Simulation summary

Q: What does r2SCAN meta-GGA give for rhombohedral Mn3V3Si2 [R32]?
A: The interband part of Im ε(ω) at a photon energy of 0.5 eV is 54, the interband part of Im ε(ω) at a photon energy of 0.75 eV is 42, the interband part of Im ε(ω) at a photon energy of 1 eV is 35, the interband part of Im ε(ω) at a photon energy of 1.25 eV is 35, the interband part of Im ε(ω) at a photon energy of 1.5 eV is 35 and the interband part of Im ε(ω) at a photon energy of 2 eV is 31.